| Compound | Symmetry | Case | Method | Remark | Result |
|---|---|---|---|---|---|
| ZrGeSi$_4$N$_8$ | C2/m, #12 | - | GFN1-xTB (tight binding) | doubtful: the cell and its end members may not have kept one structure | energy of mixing from GeSi2N4 and ZrSi2N4 in the Imma structure -309.8 meV/atom |
| cubic lanthanum oxyfluoride(110) surface | F$\bar{4}$3m, #216 | 8.2 Å thick | DFT-PBE | - | calculated band gap 3.8 eV |